Computed values

## single-layer NbOI2 sheet with the NbOI2-type lattice, at +4% strain along the metal-oxygen chain axis with the other axis held, relaxed from a polar start
r²SCAN+rVV10 results
remark: not checked against measurements
2D stress along the metal-oxygen chain axis, positive if tensile: 2.65 N/m
2D stress parallel to the halogen-bridged axis (+ = tension): 0.18 N/m